According to HSE06, Al on a lattice site adjacent to N on a lattice site (Al_Si–N_Si) in silicon (Si) (charge -1, spin 1/2, about Cs symmetry, nucleus: Si with 4 Si at 2.33 to 2.35 Å, 2.33 Å from the atom with the most spin) (remark: the isotropic part lacks core polarization) has a ²⁹Si principal hyperfine coupling constant (smallest in magnitude) of 8.50 MHz, a median-magnitude eigenvalue of A(²⁹Si) of 10.7 MHz and a largest-magnitude principal value of the ²⁹Si hyperfine tensor of 12.2 MHz.